Crystal & Case & Theory & Saddle-point distance R(Si···Al) of the bond formed in the reaction [angstrom] & Saddle-point distance R(Si···As) of the bond formed in the reaction [angstrom] & Si-Si distance at the transition state (a bond that the reaction breaks) [Å] & Transition-state ν$_{imag}$ (lower bound) [cm-1] \\
\hline
clean AlAs(110) surface & reaction Si2H6(g) → SiH3* + SiH3* (dissociative adsorption; SiH3 goes to the Al atom and SiH3 to the As atom) at two bonded surface atoms (bare Al and bare As), calculated in a cell of 1.36 square nanometers & r2SCAN+rVV10 & 2.72 & 2.52 & 2.58 & 232 \\